As4S3 (space group Pnma), P on S's site by r2SCAN+rVV10, against HSE06's band edges (remark: relaxed again to a volume 9% larger than its try's) => defect's deepest level, from the nearer band edge 1.35 eV, defect's donor level, below the conduction-band bottom 2.30 eV, defect's acceptor level, above the valence-band top 1.36 eV, defect's classical barrier to capture 1.91 eV, peak energy of the acceptor's emission 1.18 eV